With DFT-LDA, we obtain for the (1 1 0) facet of Pt₃Sn₂ in Pnma (8.9 Å slab) a density of states within about 0.2 eV of the Fermi level of 0.533 states/eV per atom.
Calculations on Al substituting for Ti in Ti2Ag in I4/mmm (1 in 18) with r²SCAN yield a density of states within about 0.4 eV of the Fermi level of 0.672 states/eV per atom.